Within r²SCAN, Ge-site Li (Li(Ge)) in A15 Nb3Ge (substituted fraction x = 1/8) is found to have a lattice parameter a of 5.150 Å, a mean dopant–neighbour distance over the 12 closest atoms of 2.920 Å and a volume change per atom of 0.173 %. L12 Fe3Pt (space group Pm-3m) was studied in PBEsol+DMFT, where its maximum dynamically screened moment of a d shell in the paramagnetic state equals 1.937 μB and its max. d-shell μ_inst equals 2.472 μB. A neutral H interstitial in Ni (space group R-3m) (27-atom cell) was studied in r²SCAN, where its largest displacement of a host atom equals 0.035 Å. Within PBEsol, Sb-site Pt (Pt(Sb)) (site 1 of 2) in hexagonal GeSb4Te7 (substituted fraction x = 1/16) (remark: doubtful) is found to have a net spin magnetization integrated over the cell of 0.000 μB and a largest atomic spin magnetic moment of 0.000 μB. Cs4MgP2 (space group R-3m) was studied in evGW0@r²SCAN, where its calculated electronic band gap equals 1.6 eV. Within OFR2, Zr substituting for Co in Fe2CoGe (space group F-43m) (1 in 8) is found to have a density of states N(E) averaged over approximately EF ± 0.4 eV of 0.562 states/eV per atom, a spin polarisation in the vicinity of the Fermi level of -10.67 % and a largest atomic spin magnetic moment of 2.734 μB. Within N12-SX, the KRuO3 (0 1 0) surface (space group P21/c, no. 14) (8.2 Å thick layer) (remark: doubtful) is found to have an electron affinity (EA) of 3.1 eV. A sheet of Sb4SSeTe4 (space group Cm) (1 layer) was studied in r²SCAN+D3(BJ), where its harmonic mean of the directional hole effective masses equals 0.289 m₀. BaCaGe (space group Pnma, no. 62) was studied in HISS+SOC, where its calculated maximum gap around the Fermi energy equals 0.817 eV and its calculated electronic gap between occupied and empty levels equals 0.817 eV. Within PBEsol+DMFT, vanadium-site Si (Si(V)) (12-fold site) in V5Se4 (space group I4/m, no. 87) (substituted fraction x = 1/15) is found to have a maximum dynamically screened moment of a d shell in the paramagnetic state of 0.345 μB and a max. d-shell μ_inst of 1.898 μB. Within SevenNet-0 (machine-learned potential), La2SbSe (space group R-3m, no. 166) (remark: without LO-TO splitting) is found to have an ω_max(Γ) of 130 cm^-1. Within r²SCAN+D3(BJ), a 2D sheet of Zr3S2Se4 (space group C2/m, no. 12) (N = 2 layers) is found to have an avg. NN distance rNN of 2.611 Å, a thickness between the outermost atoms of 9.326 Å and an average layer spacing d_avg of 6.121 Å. PdNi4Cu3 (space group P2/c, no. 13) was studied in r²SCAN (remark: doubtful: the average over energy may be far from the value at the Fermi level itself, and can even change the other way), where its spin polarisation in the vicinity of the Fermi level equals -62.63 %. Cd2Hg3ZnS6 (space group P3m1, no. 156) was studied in r²SCAN, where its lattice parameter a equals 4.109 Å and its c-axis length equals 20.28 Å. Hf6MnAs2 (space group P31m, no. 157) was studied in PBEsol+DMFT, where its maximum dynamically screened moment of a d shell in the paramagnetic state equals 0.555 μB and its max. d-shell μ_inst equals 1.985 μB. The (101) surface of Mg2TiAu3 (space group P4/mmm) (12.1 Å film) was studied in HSE06, where its density of states N(E) averaged over approximately EF ± 0.2 eV equals 0.398 states/eV per atom, its spin polarisation in the vicinity of the Fermi level equals 5.36 % and its largest atomic spin magnetic moment equals 1.258 μB.